Computed values

1. β-gallia (#12), Y_Ga center, oct. Ga site, charge state 0: DFT (r2SCAN) on-site spring constant k_min of yttrium in the most compliant direction 14.3 eV/Å², intermediate principal value of the onsite force-constant tensor Φii of the yttrium atom 20.3 eV/Å², on-site IFC of Y (stiffest axis) 23.8 eV/Å²